{"compound": "chalcopyrite CuInS2", "space_group": "I-42d", "system": "Ta substituting for Cu, 1 in 8", "method": "r2SCAN", "unit cell dimension a [Å]": 5.622, "cell length c [Å]": 11.11, "mean dopant–neighbour distance over the 4 closest atoms [Å]": 2.347, "ΔV/V (per-atom volumes) [%]": 3.467}
{"compound": "TiFeCo4", "space_group": "F-43m", "system": "gold atom occupying a cobalt lattice site (Au_Co), 1 out of 16", "method": "PBEsol", "remark": "doubtful", "unit cell dimension a [Å]": 6.577, "mean dopant–neighbour distance over the 6 closest atoms [Å]": 2.442, "ΔV/V (per-atom volumes) [%]": 3.148}
{"compound": "SrCu2SnSb2", "space_group": "P-3m1", "method": "r2SCAN", "unit cell dimension a [Å]": 4.471, "cell length c [Å]": 8.605}
{"compound": "SrCuGe", "space_group": "P-6m2", "method": "r2SCAN", "unit cell dimension a [Å]": 4.167, "cell length c [Å]": 4.661, "ρ [g/cm^3]": 5.302, "average nearest-neighbor distance ⟨d_NN⟩ [Å]": 2.720, "separation of the closest pair of atoms [Å]": 2.406}
{"compound": "Ag3Sn4", "space_group": "P-1", "method": "r2SCAN", "unit cell dimension a [Å]": 4.446, "lattice parameter b [Å]": 5.846, "cell length c [Å]": 6.985}
{"compound": "SnGe3Se8", "space_group": "C2", "method": "r2SCAN", "unit cell dimension a [Å]": 8.521, "lattice parameter b [Å]": 9.702, "cell length c [Å]": 8.521}
{"compound": "Pt2NiAgAl6", "space_group": "P3m1", "method": "r2SCAN", "unit cell dimension a [Å]": 4.196, "cell length c [Å]": 10.29, "ρ [g/cm^3]": 7.603, "average nearest-neighbor distance ⟨d_NN⟩ [Å]": 2.501, "separation of the closest pair of atoms [Å]": 2.451}
{"compound": "Ti3Zn3N", "space_group": "Fd-3m", "system": "copper atom occupying a zinc lattice site (Cu_Zn) (12-fold site), 1 out of 12", "method": "PBEsol", "unit cell dimension a [Å]": 11.31, "mean dopant–neighbour distance over the 12 closest atoms [Å]": 2.684, "ΔV/V (per-atom volumes) [%]": -0.478}